DFT results

rev-vdW-DF2 predicts that In3GaTeSe3 (#6) (Pm ordered phase, 28% dissimilar pairs) has a volume of 30.2 Å³/atom.
mBEEF predicts that Cd2Hg2Te3S (#1) has a volume of 32.7 Å³/atom.
PBEsol predicts that Au2GaPb2 (#36) has a volume of 24.9 Å³/atom.
rSCAN predicts that Pb2ZrTiO6 (P4/mmm) has a volume of 13.2 Å³/atom.